PBE+D3 predicts that Hg3S2Te (C2) (+3.6% biaxial strain in the (100) plane) has an energy relative to the unstrained cell of 8.173 meV/atom and a mean in-plane stress, positive in tension of 1.058 GPa.
PET-OMAD-S (machine-learned potential) gives As$_{4}$In$_{8}$NSb$_{3}$ (P3m1, #156) a volume of 28.8 Å³ per atom.
PBEsol predicts that PdTiZn$_{2}$ (Fm$\bar{3}$m, #225) has a density of states within about 0.2 eV of the Fermi level of 0.502 states/eV per atom and a mean Fermi velocity of 3.147 10⁵ m/s.
RPBE+D3 gives InGaPAs (P3m1) a calculated band gap of 0.64 eV.
PET-OMAD-S (machine-learned potential) gives BN$_{2}$Sc (P$\bar{4}$m2, #115) (remark: doubtful: the cell is unstable against strain in DFT) an elastic constant C11 of 327.3 GPa, an elastic constant C12 of 87.50 GPa, an elastic constant C13 of 141.7 GPa, an elastic constant C33 of 408.4 GPa and an elastic constant C44 of -250.9 GPa.
PBEsol predicts that In10SbP3As6 (P1) (+3% shear strain between [001] and [100]) has an energy relative to the unstrained cell of 2.373 meV/atom and a shear stress of 0.965 GPa.
MEAM (force field) predicts that CoFe$_{2}$Ni (P4/mmm, #123) (remark: doubtful: the cell is unstable against strain in DFT) has a shear modulus (Hill average) of 57.43 GPa, a Young's modulus (Hill average) of 157.0 GPa, an elastic constant C11 of 211.6 GPa, an elastic constant C12 of 191.8 GPa, an elastic constant C13 of 183.5 GPa and an elastic constant C33 of 226.2 GPa.
MACE-MPA-0 (machine-learned potential) gives GdSSe (P4/nmm, #129) an elastic constant C44 of 37.42 GPa.